Computed values

TaMo2Be2 in P4/mbm, (111) surface | DFT (r2SCAN) | work function: 4.54 eV
monoclinic S1 Te2 Y6(10-4) slab in P2$_1$/c, monoclinic | DFT (r2SCAN) | work function: 3.11 eV
TbScTe in P4/nmm, (001) surface | DFT-PBEsol | work function: 2.57 eV
hexagonal Ga1 Nb1 Zr1(10-12) slab in P6$_3$/mmc, hexagonal | DFT (r2SCAN) | work function: 4.01 eV
monoclinic N6 Sc5 Zr1(10-1) slab in C2/m, monoclinic | DFT (r2SCAN) | work function: 2.40 eV
orthorhombic Pt1 Y3(021) slab in Pnma, orthorhombic | DFT (r2SCAN) | work function: 3.22 eV
orthorhombic Bi1 La1 Sn1(151) slab in Cmcm, orthorhombic | r2SCAN+rVV10 | work function: 3.71 eV
tetragonal C4 Mo1 Ta4(001) slab in I4/m, tetragonal | DFT (r2SCAN) | work function: 3.72 eV
hexagonal dihafnium selenide(0001) slab in P6$_3$/mmc, hexagonal | DFT (r2SCAN) | work function: 4.91 eV
fluorite-type PtGa$_2$(331) slab in Fm-3m, cubic | DFT (r2SCAN) | work function: 4.58 eV
tetragonal Mg1 Pd8(110) slab in I4/mmm, tetragonal | DFT (r2SCAN) | work function: 4.96 eV
rhombohedral Ca1 N2 Ta1(10-14) slab in R-3m, rhombohedral | DFT (r2SCAN) | work function: 1.86 eV
hexagonal Bi3 In3 Y10(10-10) slab in P-62m, hexagonal | r2SCAN+rVV10 | work function: 4.08 eV
orthorhombic Nb3 Zr1(010) slab in Immm, orthorhombic | DFT (r2SCAN) | work function: 4.48 eV
cubic In1 Ni3(110) slab in Pm-3m, cubic | DFT (r2SCAN) | work function: 4.32 eV
VIrBe4 in F-43m, (100) surface | DFT-PBEsol | work function: 4.31 eV
tetragonal Si1 Te1 Y2(100) slab in I4$_1$/amd, tetragonal | r2SCAN+rVV10 | work function: 3.94 eV
rhombohedral Al1 Mn2 Pd4 Sn1(01-12) slab in R-3m, rhombohedral | DFT (r2SCAN) | work function: 3.86 eV
orthorhombic Ca1 Rh1 Si2(100) slab in Cmcm, orthorhombic | DFT (r2SCAN) | work function: 3.92 eV
CaW2Al4 in I4/mmm, (101) surface | DFT (r2SCAN) | work function: 3.22 eV
Zr3Ru in I-42m, (001) surface | DFT (r2SCAN) | work function: 3.29 eV
orthorhombic Ge2 La1 Rh1(110) slab in Cmcm, orthorhombic | DFT (r2SCAN) | work function: 3.14 eV
orthorhombic Mn3 Pt1 Ti4(111) slab in Pmmm, orthorhombic | DFT (r2SCAN) | work function: 3.69 eV
Ti3Si in P42/n, (001) surface | DFT-PBEsol | work function: 4.09 eV
pyrite-type copper disulphide(201) slab | DFT (r2SCAN) | work function: 5.36 eV
TbFe2Ge2 in I4/mmm, (105) surface | DFT (r2SCAN) | work function: 3.80 eV
orthorhombic Ge1 Mo1 Zr1(210) slab in Pnma, orthorhombic | DFT (r2SCAN) | work function: 4.31 eV
Pd2NbAl in P4/mmm, (001) surface | DFT (r2SCAN) | work function: 4.26 eV
Nb3Si in I-4, (001) surface | DFT (r2SCAN) | work function: 4.26 eV
monoclinic In2 Sn1(11-2) slab in C2/m, monoclinic | r2SCAN+rVV10 | work function: 4.14 eV
YRhGa3Ge in Cmcm, (010) surface | DFT (r2SCAN) | work function: 4.19 eV
tetragonal Hg1 Ti1(110) slab in P4/mmm, tetragonal | DFT (r2SCAN) | work function: 4.06 eV